## SiC [No. 186], polytype 4H, shear plane (10-10), shear direction [-12-10], other σ_ij = 0
HSE06 on r2SCAN geometries results
remark: the same calculation in r2SCAN missed its lab check
ideal shear strength (estimated at r2SCAN's peak strain): 38.8 GPa

## AlN [No. 186], ordered alloy formed by replacing 1 out of every 8 Al atoms with Fe, WZ structure, P3m1 Al7FeN8 cell, charge state q = 0, (10-10)[-12-10] shear loading, other σ_ij = 0
RPBE results
remark: not checked against measurements; earlier instabilities weren't tested
ideal shear strength (first peak of the true stress): 16.6 GPa
engineering shear strain at the peak stress: 24.5 %
change in the ideal shear strength from the pure host's: -7.6 %

## BN [No. 216], (111)[1-10] shear loading, all other σ_ij = 0
r²SCAN results
remark: this method missed its lab check
ideal shear strength (first peak of the true stress): 75.5 GPa
ratio of the ideal strength to the shear modulus: 0.209

## Si [Fd-3m], ordered alloy with C on 1 of 32 Si sites, neutral Si31C cell of symmetry I-43m, in shear on (111) along [11-2], other stresses relaxed
RPBE results
remark: not checked against measurements; earlier instabilities weren't tested
ideal shear strength (first peak of the true stress): 7.74 GPa
engineering shear strain at the peak stress: 28 %
change in the ideal shear strength from the pure host's: -0.9 %